Computed values

At the r²SCAN level, the (0 1 1) face of Y4PdAu3 (space group Pmm2) (terminated by a half layer of Au, with Au and Y beneath) shows an electron work function of 3.57 eV. At the r²SCAN level, the (101) surface of GdCu2Si2 (space group I4/mmm) (ending in Gd over Cu) shows an electron work function of 2.62 eV. At the r²SCAN level, the (01-12) face of Hf2MnFe3 (space group R-3m) (terminated by a half layer of Hf, with MnFe beneath) shows an electron work function of 3.79 eV. According to r²SCAN, the (1 1 1) face of Hf3InB (space group Pm-3m) (terminated by a half layer of B, with Hf3In beneath) has an electron work function of 4.70 eV. At the r²SCAN level, the (10-11) surface of GdNi4B (space group P6/mmm) (ending in Ni over Ni and 2 Ni) shows an electron work function of 4.49 eV. At the r²SCAN level, the (0001) face of YIr3B2 (space group P6/mmm) (terminated by 3 Ir, with YB2 beneath) shows an electron work function of 5.31 eV. At the r²SCAN level, the (10-10) face of LaPdIn (space group P-62m) (La-terminated, with Pd beneath) shows an electron work function of 2.79 eV. Experiment gives Fe3O4 (magnetite, Fd-3m) a work function of 5.2 eV (approximate value). According to r²SCAN, the (311) surface of magnetite (Fe3O4) (space group Fd-3m) (ending in 3 O (out of 4 O) over Fe) has an electron work function of 4.87 eV. According to r²SCAN, the (2 0 -3) face of PtSi3P2 (space group P1) (PtSi2P-terminated, with SiP beneath) has an electron work function of 4.94 eV. At the r²SCAN level, the (1 0 1) face of CaMg4Ag (space group Pmma) (Mg-terminated, with Ca beneath) shows an electron work function of 3.23 eV. According to r²SCAN, the (100) surface of Sc3Se (space group Cmcm) (ending in Sc3Se over Sc3Se) has an electron work function of 3.11 eV. At the r²SCAN level, the (1 0 1) face of Nb3P (space group I-4) (terminated by a half layer of Nb, with P beneath) shows an electron work function of 3.78 eV. According to r²SCAN, the (10-11) face of In3VO6 (space group R-3) (O-terminated, with In beneath) has an electron work function of 4.23 eV. At the r²SCAN level, the (10-10) surface of ZrMn6Sn6 (space group P6/mmm) (ending in half a plane of Sn over ZrMn2Sn2) shows an electron work function of 4.34 eV. At the r²SCAN level, the (2 0 -1) face of Ca3Ag2In4 (space group C2/m) (Ca-terminated, with Ag beneath) shows an electron work function of 2.48 eV. At the r²SCAN level, the (0 1 1) face of ordered CoGa0.25Al0.75 (space group Pmmm) (CoAl-terminated, with CoAl and CoAl beneath) shows an electron work function of 4.17 eV.